Crystal & Case & Method & Remark & Electron affinity χ [eV] \\
\hline
InAl2GaSe6 & sheet, +1.2% biaxial strain in its plane & PBE+D3(BJ) & doubtful & 5.31 \\
ordered Cd0.5Hg0.5Br2 & atomically thin sheet & HSE06 & - & 4.64 \\
Bi5SbS9 & sheet & r2SCAN+D4 & doubtful & 5.22 \\
BiTeI & atomically thin sheet & BLYP & doubtful & 4.40 \\
ordered Sn0.5Ge0.5Se & atomically thin sheet, in-plane uniaxial ε = +1.6%, ⊥ shortest lattice translation & HSE06 & doubtful & 3.15 \\
MgO & sheet & HSE06 & - & 1.45 \\
GeSSe & atomically thin sheet, lattice fixed to that of SnSSe & LDA & - & 6.15 \\
GaN & atomically thin sheet & PBE+D3 & - & 3.12 \\
GeBiSbTe4 & atomically thin sheet, in-plane uniaxial ε = -2%, ⊥ shortest lattice translation & HSE06 & doubtful & 4.82 \\
RbF & atomically thin sheet & r2SCAN & - & 0.37 \\
GeTe & atomically thin sheet, both in-plane lattice constants changed by +1% & PBEsol & - & 3.47 \\
HfSSe & atomically thin sheet & RPBE & - & 4.85 \\
ordered TiSTe0.75Se0.25 & atomically thin sheet & HSE06 & doubtful & 4.55 \\
GaSe & atomically thin sheet, uniaxial strain εxx = -0.5%, x ∥ shortest lattice vector & PBE & - & 3.97 \\
Bi3InTe6 & atomically thin sheet & LDA & doubtful & 5.11 \\
PtTe2 & atomically thin sheet, both in-plane lattice constants changed by +4% & PBEsol & - & 4.23 \\
ordered InSe0.5S0.5 & atomically thin sheet & HSE06 & doubtful & 4.22 \\
Bi2Se2Te & atomically thin sheet & PBE & - & 4.87 \\
BiSbSeTe2 & atomically thin sheet, uniaxially strained in-plane by +4.5%, normal to a shortest lattice vector, remaining dimensions unchanged & PW91 & - & 4.71 \\
InTe & atomically thin sheet, lattice fixed to that of InSe & r2SCAN & - & 3.60 \\
MoSTe & atomically thin sheet, uniaxial strain εxx = -2%, x ∥ shortest lattice vector & PBEsol+D3(BJ) & doubtful & 4.82 \\
PtSe2 & atomically thin sheet & r2SCAN & - & 4.39 \\
HfSnS4 & atomically thin sheet & PBE & - & 6.25 \\
ordered Bi2S1.5Se1.5 & atomically thin sheet & vdW-DF2 & - & 5.62 \\